rhombohedral Ir3HfBa4O12 (R-3m) | r2SCAN meta-GGA | ρ × λ (worst axis) 81.9 ×10⁻¹⁶ Ω m² | spin polarization of the current -63 %